Calculated properties

DFT-LDA gives Cd₄STe₂Se (Pmm2, #25) a longitudinal speed of sound in a polycrystal of 3.575 km/s, a transverse speed of sound in a polycrystal of 1.639 km/s and an elastic Debye temperature of 178.5 K.
DFT-LDA gives Ca₄Te₃Se (Pm3̄m, #221) a longitudinal speed of sound in a polycrystal of 4.443 km/s, a transverse speed of sound in a polycrystal of 2.631 km/s and an elastic Debye temperature of 282.7 K.